Simulation summary

Calculations on the strontium telluride SrTe<sub>3</sub> in #113 with LDA yield a heat of formation of -0.8 eV atom⁻¹.